| Compound | Case | Functional | Remark | +2/-1 trap level above the Al0.25Ga0.75N valence band edge [eV] |
|---|---|---|---|---|
| V_Al near the Al2O3/Al0.25Ga0.75N(0001) interface | 0.8 Å deep in Al0.25Ga0.75N from interface 1, the Ga-polar (0001) face of Al0.25Ga0.75N in contact with Al2O3, coordinated by 3 N and 1 O | DFT-HSE06 | one site in one model; a metastable level; includes a wider rearrangement of the stack; not converged with the cell's size; this method missed its lab check | 1.80 |